compound & method & remark & barrier to pass through the sheet from where it lands [eV] \\
\hline
W adatom on a free-standing 1T-HfS$_2$ monolayer with a nearest-neighbour S divacancy across the layer, one vacancy in the top and one in the bottom face & RPBE on r²SCAN+rVV10 geometries & not checked against measurements & 1.54 \\
one Hf atom on free-standing monolayer h-BN with a V_B + 3 O complex (single B vacancy, 3 rim atoms replaced by O) & rev-vdW-DF2 on r²SCAN+rVV10 geometries & not checked against measurements & 2.10 \\
lone Zn atom on a substrate-free pristine GaS single layer & r²SCAN+rVV10 & not checked against measurements & 1.80 \\
single-atom Na on a suspended graphene sheet with a 4N-substituted divacancy rim & RPBE on r²SCAN+rVV10 geometries & not checked against measurements; leaving the opening costs more & 1.12 \\
one Al atom on free-standing monolayer 1T-ZrS2 with two S vacancies, one in each face and as close as they can be & HSE06+rVV10 on r²SCAN+rVV10 geometries & not checked against measurements; the empty opening is metastable & 0.56 \\
one Na atom on free-standing pristine hexagonal bilayer SiO2 & rev-vdW-DF2 on r²SCAN+rVV10 geometries & not checked against measurements & 0.75 \\
one Cr atom on free-standing monolayer 1T-TiS2 with two S vacancies, one in each face and as close as they can be & RPBE on r²SCAN+rVV10 geometries & not checked against measurements; the empty opening is metastable; assumes that the spin changes freely & 1.22 \\
one Zr atom on free-standing monolayer h-BN with a V_B + 3 O complex (single B vacancy, 3 rim atoms replaced by O) & rev-vdW-DF2 on r²SCAN+rVV10 geometries & not checked against measurements; a trap on the path costs more to leave; the highest hop lies on one face, not in the crossing; assumes that the spin changes freely & 0.85 \\
single Cr atom on freestanding graphene with a divacancy whose 4 edge carbons each bind a single H & HSE06+rVV10 on r²SCAN+rVV10 geometries & not checked against measurements; assumes that the spin changes freely & 0.70 \\
single-atom Ru on a suspended graphene sheet with a 4N-substituted divacancy rim & r²SCAN+rVV10 & not checked against measurements; leaving the opening costs more & 0.02 \\
single Bi atom on freestanding 1H-MoS$_2$ monolayer with an S divacancy formed by removing the top and bottom S atoms of one column & r²SCAN+rVV10 & not checked against measurements & 4.42 \\
Ni adatom on a free-standing 1T-PtSe$_2$ monolayer with a nearest-neighbour Se divacancy across the layer, one vacancy in the top and one in the bottom face & r²SCAN+rVV10 & not checked against measurements & 1.12 \\